compound, case, functional, remark, "Huang-Rhys parameter for charge state -2, from the relaxed geometry of charge state -3", "effective phonon energy ħΩ in charge state -2, along the -2/-3 configuration coordinate [meV]", "Huang-Rhys parameter for charge state -3, from the relaxed geometry of charge state -2", "effective phonon energy ħΩ in charge state -3, along the -2/-3 configuration coordinate [meV]"
α-quartz silicon(IV) oxide, "Si monovacancy (V_Si), total spin moment of 0 μB in the -2 charge state and 1 μB in the -3 charge state", DD-r²SCAN, a lower electronic state was found; an unsure charge correction; one vibration describes it poorly; such values missed their lab check, 110, 39, 230, 20